Computed values

Calculations on the hexagonal CoPt5 (10-10) surface [P-62m] (8.2 Å thick film) with MEAM (force field) yield a surface energy of 2.32 J/m².